Calculated properties

* clean Cu(111) surface, reaction Hf(NEtMe)4 → C12H31HfN4* + H* (by C-H scission; Hf(NEtMe)4 = tetrakis(ethylmethylamido)hafnium) at a full inhibitor layer of acetylacetone (enol) (bound by Hacac → C5H7O2* + ½ H2; 2.7 per nm²), 1.48 nm² cell: r2SCAN+rVV10 (remark: the inhibitors move aside, over an unknown barrier) net Bader charge of the reacting Cu atom at the TS 0.06 e, net Bader charge of the reacting C atom at the TS 0.54 e, net Bader charge of the reacting H atom at the TS -0.27 e
* Cu₂O(100) model of the Cu native oxide, with 5.6 bridging OH sites per nm², reaction HfI4 → HfI3* + I* (with one of the surface's OH pulled off it and onto the Hf in the product's settled form), 1.43 nm² cell: r2SCAN+rVV10 (remark: the saddle covers only part of the step) net Bader charge of the reacting Cu atom at the TS 0.55 e, net Bader charge of the reacting O atom at the TS -1.28 e, net Bader charge of the reacting Hf atom at the TS 2.18 e, net Bader charge of the reacting I atom at the TS -0.58 e